Simulation summary

[r²SCAN-D4//ωB97X-D3(BJ)] gas-phase dissociative ionization e⁻ + TiCpH → TiH + Cp⁺ + 2 e⁻ (remark: not checked against measurements): Eth (thermochemical, 0 K) = 12.36 eV
[B2GP-PLYP-D3(BJ)//ωB97X-D3(BJ)] gas-phase dissociative electron attachment e⁻ + HfCl4(OMe2) → HfCl3(OMe2) + Cl⁻ (remark: not checked against measurements): Eth (thermochemical, 0 K) = 1.67 eV
[ωB97M-V//ωB97X-D3(BJ)] the gas-phase dissociative electron attachment e⁻ + AsCl2(NEtMe) → AsCl(NEtMe) + Cl⁻ (remark: not checked against measurements): Eth (thermochemical, 0 K) = -0.25 eV
[CCSD(T)//ωB97X-D3(BJ)] electron-impact ion-pair formation from gas-phase HCS giving CS⁺ and H⁻ (remark: not checked against measurements): Eth (thermochemical, 0 K) = 12.72 eV
[ωB97M-V//ωB97X-D3(BJ)] the gas-phase dissociative ionization e⁻ + Mg(NH2)(OtBu) → Mg(OtBu) + NH2⁺ + 2 e⁻ (remark: not checked against measurements): Eth (thermochemical, 0 K) = 14.74 eV
[B2GP-PLYP-D3(BJ)//ωB97X-D3(BJ)] gas-phase dissociative ionization e⁻ + PH2(NHMe) → PH2⁺ + NHMe + 2 e⁻ (remark: not checked against measurements): Eth (thermochemical, 0 K) = 12.79 eV
[CCSD(T)//ωB97X-D3(BJ)] the gas-phase dissociative electron attachment e⁻ + AsH2(OSiMe3) → AsH(OSiMe3)⁻ + H (remark: not checked against measurements): Eth (thermochemical, 0 K) = 1.74 eV
[B2GP-PLYP-D3(BJ)//ωB97X-D3(BJ)] dissociative electron attachment to gas-phase SiF(OH) yielding Si(OH)⁻ + F (remark: not checked against measurements): Eth (thermochemical, 0 K) = 6.13 eV
[r²SCAN-D4//ωB97X-D3(BJ)] gas-phase dissociative electron attachment e⁻ + ZrCp(NMe2)3 → ZrCp(NMe2)2 + NMe2⁻ (remark: not checked against measurements): Eth (thermochemical, 0 K) = 2.93 eV
[PBE0-D3(BJ)//ωB97X-D3(BJ)] gas-phase dissociative ionization e⁻ + Sn(OH)(dmap) → Sn(OH) + dmap⁺ (rearranged) + 2 e⁻, dmap: 1-dimethylamino-2-propoxo (remark: not checked against measurements): Eth (thermochemical, 0 K) = 8.91 eV
[PBE0-D3(BJ)//ωB97X-D3(BJ)] gas-phase dissociative ionization e⁻ + B(NHMe)3 → B(NHMe)2⁺ + NHMe + 2 e⁻ (remark: not checked against measurements): Eth (thermochemical, 0 K) = 10.32 eV
[r²SCAN-D4//ωB97X-D3(BJ)] the gas-phase dissociative ionization e⁻ + TaOI → TaO⁺ + I + 2 e⁻ (remark: not checked against measurements; includes a large, rough spin-orbit shift; a ground state's spin is unsure): Eth (thermochemical, 0 K) = 11.00 eV